HSE06 + transition-state theory with r²SCAN prefactors predicts that H_i in a-Ga2O3 (180-atom cell, configuration 7) (remark: a learned potential made the glass; the activation energy is too high, to judge by measurements) has a log₁₀(D₀ / cm² s⁻¹) for charge state +1, 100–400 °C of -1.8. r2SCAN predicts that an O atom (bonded to 2 Ga and 2 Zn; 2.75 Å from the defect) at an O vacancy (charge +2; the missing O was bonded to 1 Ga and 2 Zn; nearest metals Zn at 2.1 Å, Ga at 2.1 Å, Zn at 2.9 Å, In at 2.9 Å and Ga at 3.1 Å) in a-InGaZnO4 cooled at a rate of 3 × 10¹² K/s (remark: not checked against measurements; a learned potential made the glass; includes a lasting rearrangement of the glass; without the cell's charged background, about 0.2 eV higher per unit of positive charge; with the core hole its sign may differ) has an initial-state ΔBE(O 1s) vs. the O mean in the defect-free film of 0.19 eV and a change in the atom's initial-state O 1s binding energy on introducing the defect of 0.04 eV.